{"formula": "reconstructed a-Al₂O₃ surface with OH, further modified with 0.9 HCl per nm²", "case": "recoil ejection of AlCl from the surface, kick along the outward normal to the group fragment of 1 Al and 1 Cl as a whole, which has 4 Al-O bonds to the surface and whose Al lies 2.50 Å below the highest atom, 1.11 nm² cell at 0 K", "xc": "r2SCAN molecular dynamics", "remark": "not checked against measurements; a learned potential made the glass; it's so stretched that it may come apart", "outward kinetic energy left to the fragment of 1 Al and 1 Cl once it has escaped (estimated after a recoil of 20.39 eV) [eV]": 2.30}